Compound	Space group	Case	Theory	Interatomic separation r(La-O) for the 2 O atoms closest to La [Å]	Distance from La to each of its 3rd to 4th closest O neighbors [Å]	La–O distance (5th to 6th nearest O atoms) [Å]
bixbyite In2O3	Ia-3	La on In's site, C2-symmetric In site, charge +2	r2SCAN meta-GGA	2.31	2.33	2.35